r²SCAN gives Al<sub>3</sub>CHf<sub>3</sub> (Fd-3m) a shear modulus of 90.3 GPa, a modulus of elasticity in tension of 224 GPa, a Poisson's ratio (μ) of 0.24, a density ρ of 9.10 g/cm³, a bulk modulus (K) of 144 GPa and an A<sub>U</sub> of 0.02.
r2SCAN+rVV10 predicts that C<sub>9</sub>H<sub>13</sub>NO<sub>5</sub> (P-1) has an energy above the convex hull of 268 meV/atom, an E<sub>coh</sub> of 4.60 eV/atom and a density ρ of 1.48 g/cm³.